an O vacancy holding one H in amorphous In-Ga-Zn oxide (In:Ga:Zn = 5:1:6), mean over sites
functional: HISS
remark: a learned potential made the glass; not checked against measurements
ΔE per H for filling the vacancy from H2(g), q = 0 (empty) → +1 (filled), E_F = E_CBM (negative = favorable): -0.31 eV

H-occupied O vacancy in amorphous In-W oxide with In:W = 5:1, mean across sites
functional: DFT-HSE06
remark: a learned potential made the glass; not checked against measurements
ΔE per H for filling the vacancy from H2(g), q = 0 (empty) → +1 (filled), E_F = E_CBM (negative = favorable): -0.32 eV

H-occupied O vacancy in amorphous In-Si oxide with In:Si = 5:1, averaged over 4 sites surrounded by 4 In
functional: DFT-HSE06
remark: a learned potential made the glass; not checked against measurements
ΔE per H for filling the vacancy from H2(g), q = +2 (empty) → +1 (filled), E_F = E_CBM (negative = favorable): -0.36 eV

substitutional hydrogen on an oxygen site, H_O, in amorphous indium gallium tin oxide (In:Ga:Sn = 4:1:1), mean across sites
functional: DFT-HSE06
remark: a learned potential made the glass; not checked against measurements
ΔE per H for filling the vacancy from H2(g), q = 0 (empty) → +1 (filled), E_F = E_CBM (negative = favorable): -0.55 eV
ΔE per H for filling the vacancy from H2(g), q = +2 (empty) → +1 (filled), E_F = E_CBM (negative = favorable): -0.17 eV